individual Cu adatom on Ru(0001) at +3% (tensile) in-plane biaxial strain by r²SCAN+rVV10 -> d_min(adatom–Ru) at the lowest-energy adsorption site 2.48 Å, adatom height at the lowest-energy site, relative to the outermost atom of the clean surface 1.80 Å, Bader charge at the preferred adsorption site 0.03 e, magnitude of the adatom's Hirshfeld magnetic moment (spin only) at the lowest-energy site 0.00 μ_B, energy cost of moving from the fcc to the hcp hollow -0.089 eV
adsorbed O atom on Ir(111) in the presence of preadsorbed ethylcyclopentadienyl (1.2 nm⁻²), slab cell with a surface area of 1.61 nm² by RPBE//rev-vdW-DF2 (remark: the same calculation in rev-vdW-DF2 missed its lab check on clean surfaces) -> formation energy with H2O(g) and H2(g) as reference states 0.90 eV
clean Mo(110) surface, C atom (bonded to 3 H and C) of intact adsorbed EtSH, coverage 0.89 × 10¹⁴ cm⁻² by r²SCAN ΔSCF on r²SCAN+rVV10 geometries (remark: its lab check passed, but had no case like this; at best metastable, as a reacted form is lower; the hole is probably overscreened in this small cell; a charge-transfer final state, so the main line may lie higher) -> C 1s binding energy (referenced to the Fermi level, calibrated to one measured line) 285.37 eV
low-density amorphous InGaZnO4 (5.24 g/cm³), Ga atom (bonded to 5 O; 3.86 Å from the defect) at an O vacancy (charge 0; the missing O was bonded to 1 Ga and 2 Zn; nearest metals Zn at 1.4 Å, Zn at 1.6 Å, Ga at 1.6 Å, Zn at 3.5 Å and Ga at 3.6 Å) by r2SCAN (remark: not checked against measurements; a learned potential made the glass; with the core hole its sign may differ) -> ΔEB(Ga 1s, initial state) with respect to the pristine-film Ga average -0.02 eV, Ga 1s BE shift (initial state only, same atom, defective minus pristine) 0.00 eV
the 180° domain wall on (10-10) in wurtzite Ga0.870B0.130N, the zigzag inversion boundary IDB*, one random arrangement of 216 sites by r²SCAN on r²SCAN+rVV10 geometries (remark: not checked against measurements) -> domain wall formation energy (DWE) 310 mJ/m², mean Eb for domain wall motion by one step, wall kept flat 611 mJ/m²
coherently strained Al on Pd(111) by r²SCAN+rVV10 -> epitaxial strain vs. relaxed fcc (111) of the film material (tension > 0) -2.5 %
clean Cu(111) surface, C atom (bonded to 3 H and O) of intact adsorbed SiMe3(OMe), coverage 1.14 × 10¹⁴ cm⁻² by r²SCAN ΔSCF on r²SCAN+rVV10 geometries (remark: not checked against measurements) -> core-level C 1s binding-energy shift (relative to C bonded to 3 H and O in gaseous SiMe3(OMe), after adding the adsorbate-free surface's work function) -1.10 eV, initial-state part of the C 1s shift (relative to C bonded to 3 H and O in gaseous SiMe3(OMe), after adding the adsorbate-free surface's work function) 1.22 eV, final-state (screening) part of the C 1s shift (relative to C bonded to 3 H and O in gaseous SiMe3(OMe), after adding the adsorbate-free surface's work function) -2.32 eV
3C-SiC [F-43m], Nb on C's site, charge +3, Nb relaxed off the site, like an interstitial beside a vacancy, no free-carrier scattering, 1e20 defects/cm³ by HSE06 (partly with r²SCAN force constants) + T-matrix and Boltzmann transport (remark: the same calculation in r2SCAN missed its lab check on dopants that give free carriers; may not be converged in the phonon mesh) -> lattice thermal conductivity κL at 300 K in the mass-only approximation for defect scattering 219 W/m-K
gaseous GeO(OH), name: hydroxooxogermanium by ωB97M-V//ωB97X-D3(BJ) -> weight of O-centered 2p orbitals in the relaxed anion's excess-electron orbital 70 %, weight of Ge-centered 4s orbitals in the relaxed anion's excess-electron orbital 14 %, weight of Ge-centered 4p orbitals in the relaxed anion's excess-electron orbital 9 %, proportion of the added electron's orbital lying outside the occupied shells of the free atoms at the optimized anion geometry 4 %, r_rms (added-electron orbital, anion at its optimized geometry) 1.7 Å
interstitial hydrogen in amorphous Ga2O3 by DD-PBE0 + transition-state theory with r²SCAN prefactors (remark: a learned potential made the glass; the activation energy is too high, to judge by measurements) -> σ(Ea) of the defect diffusivity across samples, q = +1, T = 100–400 °C 0.16 eV
silylation channel of the gas-phase HfF4 + Si2H6 reaction leading to Hf(SiH3)F3 + SiH3F by ωB97X-D3(BJ) -> d(Hf–Si) of the new bond in the first product 2.71 Å, Mayer bond order (MBO) of the newly formed Hf–Si bond in the first product 0.93, Hirshfeld charge of Hf in the first product 0.89 e, r(Si–F) for the bond formed in the second product 1.61 Å, MBO of the newly formed Si–F bond in product 2 1.06, net charge on Si in the second product from Hirshfeld population analysis 0.43 e
β-phase Si3N4(0001) covered by 6.0 OH and 6.0 NH per nm², reaction Mo(C6H6)2 → Mo(C6H6)* + C6H6, in-plane cell area 1.50 nm² by r²SCAN+rVV10 (remark: this method missed its lab check on barriers; a lower path may exist; from a constrained structure, not a true saddle; the slab has a lower form) -> energy barrier with respect to the adsorbed state 2.92 eV